Simulation summary

Crystal & Case & Method & Remark & Total Bader charge of the gas-derived atoms at the transition state [e] & net Bader charge on the atoms originating from the gas, with the products adsorbed [e] \\
\hline
α-cristobalite SiO2(101) with 4.9 × 10¹⁴ NH2 cm⁻² & etch step (*O)2Si(OH)2 + H2O(g) → (*O)Si(OH)3 + *OH (H2O breaking the Si-O back bond; once the site has reacted with 1 H2O), 1.63 nm² cell & r2SCAN+rVV10 & the surface is metastable, as it has a lower form; charges from the smooth valence density & -0.07 & -0.12 \\
unpassivated surface of amorphous Al2O3 & etch step PF3(g) → F (on 1 Al) + PF2 (on 1 O) (PF3 breaking its P-F bond), 1.11 nm² cell & r2SCAN+rVV10 & one patch of a glass that a learned potential made; charges from the smooth valence density & -0.14 & -0.12 \\
H-terminated diamond(111), one H per top-layer C atom & etch step (*C)3CH + HF(g) → (*C)2CHF + *CH (HF breaking the C-C back bond), 0.88 nm² cell & r2SCAN+rVV10 & charges from the smooth valence density & -0.68 & -0.70 \\
clean bixbyite In2O3(111) surface & etch step Cl2(g) → Cl (on 1 In and 1 O) + Cl (on 2 In), with the surface's In-O parted (Cl2 breaking its Cl-Cl bond), 1.78 nm² cell & r2SCAN+rVV10 & charges from the smooth valence density & -0.37 & -0.51 \\